PBEsol+D3(BJ) gives the (101) surface of BaCaAsF [P4/nmm] (8.4 Å film) (remark: doubtful: the cells may differ in a second way, such as a distortion that only some of them made, so their differences needn't come from the stated change) a theoretical band-gap energy of 1.4 eV.
optPBE-vdW predicts that Hf on the Ca site (Hf_Ca) in intermetallic Ca₂MgCu₃Sn₄ [C222, No. 21] (substitution level 1/6) has a density of electronic states g(E) within roughly 0.4 eV on either side of the Fermi level of 0.348 states/eV per atom.
PET-OMAD-S+D3(BJ) (machine-learned potential) gives Al3GaTe10 [P1] a V/N of 28 Å3/atom.
hybrid DFT (HSE06) predicts that a neutral Ta antisite on the Na site (Ta_Na) in sodium bismuth tantalum oxide (NaBi₂TaO₆) [R3, No. 146] (40-atom simulation cell, with respect to the elemental phases) (remark: doubtful: it includes the strain energy of another functional's geometry) has an E_f of 1.7 eV.